First-principles data

We ran vdW-DF2 on TiF₄ on an otherwise clean Ir(111) surface (intact molecule, surface coverage 0.98 nm^-2) (remark: the same calculation in r2SCAN+rVV10 missed its lab check) and found that its Ead (negative values indicate attraction to the surface) is 0.11 eV.

We ran r2SCAN+rVV10//rev-vdW-DF2 on CoCp2 adsorbed on Co/Si-terminated CoSi(100) precovered with 20.5 Co per nm² (surface cell area 1.56 nm²) (remark: the same calculation in rev-vdW-DF2 missed its lab check on clean surfaces; the energy of spin polarization is rev-vdW-DF2's; it may split as it lands; the slab's lower magnetic state isn't used) and found that its adsorption energy, with more negative values meaning stronger binding is -1.95 eV.

When adsorbed H₂ on Ni–Si-terminated NiSi(010) (lattice constants ordered b < a < c) is calculated with optB88-vdW//rev-vdW-DF2 (remark: the same calculation in rev-vdW-DF2 missed its lab check), the adsorption energy, with more negative values meaning stronger binding is -0.05 eV.

We ran r2SCAN+rVV10//rev-vdW-DF2 on CH3CCH adsorbed on Al/Co-terminated CoAl(110) (remark: the same calculation in rev-vdW-DF2 missed its lab check; the slab's lower magnetic state isn't used) and found that its adsorption energy, with more negative values meaning stronger binding is -3.32 eV and its formation energy (reference species: CH₄(g), H₂(g)) is 1.99 eV.

We ran HSE06-D3//r2SCAN+rVV10 on clean alpha-phase Al₂O₃(0001) substrate after Si₂H₆ adsorption (intact molecule, surface coverage 0.73 nm^-2) (remark: not checked against measurements; at best metastable, as a reacted form is lower in r2SCAN+rVV10) and found that its Ead (negative values indicate attraction to the surface) is -0.98 eV.

When ZnEt2 adsorbed on fluorinated β-Ga2O3(010), with 2.9 terminal F and 8.7 bridging F per nm² (intact molecule, surface coverage 0.73 nm^-2) is calculated with r2SCAN+rVV10 (remark: not checked against measurements; the surface is metastable, as it has a lower form; at best metastable, as a reacted form is lower in r2SCAN+rVV10; a bond of the surface opens), the Ead (negative values indicate attraction to the surface) is -1.61 eV.

When TaCl₅ on the bare surface of amorphous InGaZnO₄ (intact molecule, surface coverage 0.86 nm^-2) is calculated with HSE06-D3//r2SCAN+rVV10 (remark: not checked against measurements; partly dissociated, with a bond stretched by over 18%; one small patch, and a learned potential made the glass; a bond of the surface opens), the Ead (negative values indicate attraction to the surface) is -3.83 eV.

When EtSH adsorbed on hydroxylated monoclinic ZrO2(-111), with 4.5 bridging OH per nm² (intact molecule, surface coverage 0.75 nm^-2) is calculated with ωB97M-V//r2SCAN+rVV10 (remark: not checked against measurements; at best metastable, as a reacted form is lower in r2SCAN+rVV10), the Ead (negative values indicate attraction to the surface) is -0.94 eV.

We ran vdW-DF2 on SiMe3(OMe) adsorbed on bare W(110) (intact molecule, surface coverage 0.88 nm^-2) (remark: the same calculation in r2SCAN+rVV10 missed its lab check) and found that its Ead (negative values indicate attraction to the surface) is -0.50 eV.

We ran RPBE-D3//r2SCAN+rVV10 on NH₃/diamond(100)-2×1 (bare, symmetric dimers) (intact molecule, surface coverage 0.99 nm^-2) (remark: the same calculation in r2SCAN+rVV10 missed its lab check) and found that its Ead (negative values indicate attraction to the surface) is -0.80 eV.

We ran RPBE//rev-vdW-DF2 on adsorbed SiH₃I on the Si-terminated (011) facet of IrSi (axes chosen so that b < a < c) (remark: the same calculation in rev-vdW-DF2 missed its lab check; some starts fell apart, so it may be short-lived) and found that its adsorption energy, with more negative values meaning stronger binding is 0.18 eV and its formation energy E_f with respect to gaseous SiH₄, HI and H₂ is -0.44 eV.

When SnCl₄ adsorbed on Ru(0001) precovered with 1 ML H in fcc hollows (intact molecule, surface coverage 0.99 nm^-2) is calculated with rev-vdW-DF2 (remark: not checked against measurements), the Ead (negative values indicate attraction to the surface) is -0.40 eV.